With PET-OMat-S (machine-learned potential), we obtain for a neutral native nitrogen interstitial in Hf2ZrCN2 [P3m1, no. 156] (24-site supercell, all Δμ = 0 relative to the elemental phases) a ΔEf of 2.5 eV.
With GGA-PBE, we obtain for a neutral arsenic monovacancy in Al3As2Sb [Cm, no. 8] (30-site supercell, all Δμ = 0 relative to the elemental phases) a ΔEf of 3.9 eV.
With GGA-PBEsol, we obtain for a neutral nickel-on-sulfur antisite in pyrite-type NiS2 [Pa-3, no. 205] (24-atom supercell, Ni-rich conditions) a ΔEf of 0.7 eV.
With PBE+D3(BJ), we obtain for a neutral native gallium interstitial in In3GaTeSe3 [P3m1, no. 156] (32-site supercell, all Δμ = 0 relative to the elemental phases) (remark: doubtful) a ΔEf of 1.0 eV.
Calculations on a neutral carbon monovacancy in Ti2NbCN2 [P3m1, no. 156] (24-site supercell, all Δμ = 0 relative to the elemental phases) with MACE-MPA-0 (machine-learned potential) yield a ΔEf of 1.0 eV.
Calculations on a neutral titanium-on-phosphorus antisite in TiAgZn3P4 [P-43m, no. 215] (36-site supercell, all Δμ = 0 relative to the elemental phases) with r2SCAN meta-GGA yield a ΔEf of -2.8 eV.
Calculations on a neutral zinc monovacancy (site 2 of 4) in MgZn4O5 [R3m, no. 160] (30-site supercell, all Δμ = 0 relative to the elemental phases) with MACE-MPA-0 (machine-learned potential) yield a ΔEf of 4.9 eV.
Calculations on a neutral N vacancy (next to 3 Si) in Ge3Si3N8 [P-6] (28-atom cell, from the pure elements) with RPBE (remark: doubtful: it includes the strain energy of another functional's geometry) yield a ΔEf of 5.1 eV.
With PBE+D3(BJ), we obtain for a neutral indium monovacancy (site 2 of 2) in rhombohedral InSe (28-atom supercell, In-rich conditions) (remark: doubtful) a ΔEf of 2.2 eV.
With MACE-MPA-0+D3(BJ) (machine-learned potential), we obtain for a neutral nitrogen monovacancy (site 2 of 4) in In3GaN4 [P3m1, no. 156] (32-site supercell, all Δμ = 0 relative to the elemental phases) a ΔEf of 1.2 eV.
With SevenNet-l3i5 (machine-learned potential), we obtain for a neutral Ge vacancy in GeSi3O8 [P2/m] (48-atom cell, from the pure elements) a ΔEf of 10.3 eV.
Calculations on a neutral silicon monovacancy (site 3 of 7) in Ta2W2GeSi7 [Cm, no. 8] (36-site supercell, all Δμ = 0 relative to the elemental phases) with PET-OMat-S (machine-learned potential) yield a ΔEf of 2.2 eV.